Ga2AlAsSb2 in P3m1, neutral missing antimony atom (VSb) (next to 3 Al and 1 Ga), pure-element reservoirs, 24-atom supercell | DFT-PBEsol | defect formation enthalpy ΔH_f: 2.9 eV